1. one Co atom adsorbed on two Ag monolayers grown pseudomorphically on Pt(111): r2SCAN+rVV10 (remark: this method missed its lab check on metal adatoms; the slab's magnetism may be an artefact; the added element's arrangement is assumed) energy of adsorption from the free atom (negative for stable adsorption) -2.663 eV
2. monoclinic HfO2, F(O)–Sc(Hf) complex, charge 0, on the O site with 3 Hf at 2.04 to 2.14 Å, atom: Sc with 6 O at 2.05 to 2.31 Å and 1 F at 2.19 Å, part of the defect: r²SCAN Sc Bader charge q (ground state) 2.12 e
3. In-Ga-Zn oxide (amorphous, 2:1:2 metal atomic ratio), O atom (neighbours In at 2.03 Å (which has 4 O), Zn at 2.05 Å (3 O), In at 2.13 Å (5 O), In at 2.29 Å (6 O); 2.96 Å from the defect) at an O vacancy with one H 2.2 Å away (charge -1; as H on metal; the missing O was bonded to 1 In and 3 Zn; the metals nearest to the vacant site are Zn at 1.5 Å, In at 1.9 Å, Zn at 2.4 Å, Zn at 2.5 Å and Zn at 3.7 Å): r²SCAN (remark: not checked against measurements; a learned potential made the glass; metals trap two of the electrons, and in HSE06 such forms are almost never as stable as charge +1; without the cell's charged background, about 0.2 eV higher per unit of positive charge; with the core hole its sign may differ) initial-state O 1s core-level shift (CLS) from the mean O binding energy in the defect-free film 0.28 eV, O 1s binding energy shift in the initial-state approximation, relative to the same atom without the defect -0.24 eV
4. cubic Y2O3 [Ia-3], Si(Y)–O(i) complex, charge +1, C1 symmetry, local vibrational mode: the 5th highest of 5: r²SCAN (remark: may lie within the host's longitudinal optical band) fractional contribution of the defect's oxygen atom to the kinetic energy of the mode 0.15, fractional contribution of the defect's silicon atom to the kinetic energy of the mode 0.14, fractional contribution of a nearby oxygen atom to the kinetic energy of the mode (greater of 2 such contributions) 0.14, squared amplitude of the normalized mass-weighted eigenvector on a nearby O atom (smaller value of 2 such atoms) 0.08, fractional contribution to the kinetic energy of the mode from one oxygen atom located 1.47 Å from the defect oxygen 0.07, fraction of the mode's kinetic energy on one O atom 1.65 Å from the defect Si atom 0.06
5. O-site C near the a-Al2O3/a-InGaZnO4 interface, z = 1.2 Å into amorphous InGaZnO4, with z = 0 at interface 1: TASK (remark: one site in one model; one charge is only metastable; a nearby site is lower; a lower state of another sort isn't counted; includes a wider rearrangement of the stack; an unsure charge correction; its depth differs with its charge; the same calculation in HSE06 missed its lab check) +6/+5 CTL referenced to the VBM of amorphous InGaZnO4 3.61 eV
6. amorphous Ga2O3, Ga atom (neighbours O at 1.88, 1.91 and 1.91 Å; nearest metal Ga at 3.00 Å; 3.88 Å from the defect) with the most spin in its sphere at an O vacancy holding one H (charge 0; as H on metal; the missing O was bonded to 3 Ga; nearest metals Ga at 1.9 Å, Ga at 2.1 Å, Ga at 2.1 Å, Ga at 3.1 Å and Ga at 3.6 Å): r²SCAN (remark: a learned potential made the glass; this form is never the stable one in HSE06) site-projected s spin magnetisation (PAW sphere) 0.210 electrons, l = 1 projected spin population in the atom's PAW augmentation sphere 0.095 electrons, spin-up minus spin-down d occupation in the atom's PAW sphere 0.003 electrons
7. CH4 on the (0001) face of α-quartz SiO2 with 9.7 F per nm², non-dissociative adsorption, θ = 0.70 nm⁻²: r2SCAN+rVV10 (remark: not checked against measurements) Ead (negative values indicate attraction to the surface) -0.14 eV
8. amorphous oxide of In and Ga in the atomic ratio 1:5, Ga atom (neighbours O at 1.81, 1.89 and 1.89 Å; H at 1.59 Å; nearest metal Ga at 3.12 Å; 1.59 Å from the defect) at an O vacancy holding one H (charge +1; as H on metal; the missing O was bonded to 3 Ga; nearest metals Ga at 1.8 Å, Ga at 1.9 Å, Ga at 2.2 Å, Ga at 3.6 Å and Ga at 3.8 Å): HSE06 on r2SCAN geometries (remark: such values missed their lab check; a learned potential made the glass) NQCC C_Q for Ga-71 -15.5 MHz, quadrupolar asymmetry parameter ηQ 0.22
9. reaction Al(N(CH3)2)2* → Al(N(CH3)2)* + N(CH3)2* on Al/Cu-terminated η2-CuAl(001) (axes b < c < a): rev-vdW-DF2 (remark: this method missed its lab check; the barrier may be too low, as DFT didn't follow the whole path) ETS − EIS, with the adsorbed reactant as initial state 1.24 eV
10. hydroxylated anatase TiO2(001), with 4.7 terminal OH per nm², reaction O-H* + O-Ti(OMe)3* → (O)2Ti(OMe)2* + MeOH (later ligand exchange; following O-H* + Ti(OMe)4 → O-Ti(OMe)3* + MeOH; the grafted Ti is bonded to one O and one OH of the surface), 1.28 nm² cell: r2SCAN+rVV10 (remark: this method missed its lab check on barriers; may be largely strain) reaction barrier 0.65 eV, barrier for the back reaction of the adsorbed products 0.03 eV
11. sublimation 1/2 In2(C4H7O3)2(Me)4(s) → InC6H13O3(g) (C4H7O3 has SMILES COC(=O)C(C)[O-]), molecular crystal, space group P1, 1 formula unit per primitive cell: rev-vdW-DF2 (remark: this method missed its lab check on differences between like compounds; probably too high, as the crystal has no thermal expansion or disorder; a very soft mode may overstate the entropy and pressure) sublimation entropy ΔS_sub at 298 K and 1 bar 223 J/(mol K)
12. zinc-blende InP, In(P) center, N↑ − N↓ equivalent to 3 μB at q = +1 and 2 μB at q = 0: HSE (remark: such values missed their lab check) PL band width W(0 K) for electron capture by the +1 state 0.16 eV, PL band width W(0 K) for hole capture by the 0 state 0.15 eV
13. P on Si's site with added H near the interface of Al2O3 on Si(001), 3.2 Å into the Si from interface 1, the upper (001) face of Si against Al2O3: HSE (remark: one site in one model; includes a wider rearrangement of the stack; the passivant doesn't stay bonded at the defect; not checked against measurements) reaction energy ΔE for passivation with a reservoir of H2 molecules (Fermi level in the middle of the silicon band gap, negative when exothermic) 0.74 eV
14. otherwise hydrogen-covered silicon (110) face, band of the Si-H stretch of SiH bonded to three Si (2 modes per cell) beside the reacting site before the step SiH3Cl(g) → SiH3* + Cl* (at two bonded surface atoms (bare Si and bare Si)), 1.3 nm² surface cell: r2SCAN+rVV10 average bond length for the stretching mode 1.495 Å, Cartesian force constant of the bonded pair projected onto the bond axis 15.8 eV/Å²
15. amorphous oxide of In and Zn in the atomic ratio 1:3, In atom (bonded to 6 O; to 5 O without the defect; 3.58 Å from the defect) at an O vacancy holding two H (charge 0; as two H on metals; the missing O was bonded to 3 In and 1 Zn; nearest metals In at 1.7 Å, Zn at 2.3 Å, In at 2.4 Å, In at 2.7 Å and In at 3.6 Å): r²SCAN (remark: such values missed their lab check, which had only other elements; a learned potential made the glass; the sign means little, as η is near 1) ¹¹⁵In NQCC (C_Q) 227 MHz, quadrupolar asymmetry parameter ηQ 0.99
16. α-AlF3(01-12) at its sixfold site, reaction Al(OiPr)2* + F* + iPrOH(g) → Al(OiPr)3* + HF(g) at a top Al atom (originally bonded to 6 F), 1.92 nm² cell: rev-vdW-DF2//r2SCAN+rVV10 (remark: not checked against measurements; a state may be metastable) reaction energy for uptake of the ligand 1.26 eV